Simulation summary

DFT-r2SCAN predicts that a (101)-oriented Al1 Co1 Ta4 surface [#124] (7.8 Å thick film) has a density of states within about 0.2 eV of the Fermi level of 0.926 states/eV per atom. optB86b-vdW predicts that the (110) surface of Nb2MoZn [P4/mmm] (6.9 Å film) has a density of states within about 0.2 eV of the Fermi level of 1.021 states/eV per atom.